First-principles data

- LiAgTa2O6 (R3): MACE-MPA-0 (machine-learned potential) heat of formation -2.5 eV per atom
- KScZr2O6 (Amm2): PW91 (remark: doubtful: it includes the strain energy of another functional's geometry) heat of formation -3.2 eV per atom
- Cd3Se2Te (Imm2): SevenNet-l3i5 (machine-learned potential) heat of formation -0.6 eV per atom
- TaRu3N4 (P-3m1): RPBE (remark: doubtful: it includes the strain energy of another functional's geometry) heat of formation 0.5 eV per atom
- Zr10Al3Sb3 (P-62m): SevenNet-0 (machine-learned potential) heat of formation -0.6 eV per atom
- MgSiO2I2 (Pmm2): PBE+D3(BJ) heat of formation -1.6 eV per atom
- Ta2Nb4AsP5 (Cm): PET-MAD-S 1.6 (machine-learned potential) heat of formation -1.0 eV per atom
- In2NP (P-6m2): PBE+D3(BJ) heat of formation 0.6 eV per atom